With HISS, we obtain for V_O defect in the interface region of a-Al2O3 on a-In3GaZn2O8 (3.9 Å deep in the a-In3GaZn2O8 layer measured from interface 1, bonded to 1 Ga, 2 In and 1 Zn) (remark: one site in one model; a metastable level in HSE06; the glass itself may hold the carrier; not converged with the cell's size; a charge may be bound only by the small cell; the same calculation in HSE06 missed its lab check) a +1/0 trap level above the valence band edge of amorphous In3GaZn2O8 of 2.73 eV.
With TASK, we obtain for V_O–S complex near the a-HfO2/a-In3GaZn2O8 interface (at a depth of 0.5 Å in amorphous In3GaZn2O8 from interface 1) (remark: one site in one model; the glass itself may hold the carrier; includes a wider rearrangement of the stack; the same calculation in HSE06 missed its lab check) a +4/0 trap level above the valence band edge of amorphous In3GaZn2O8 of 0.42 eV.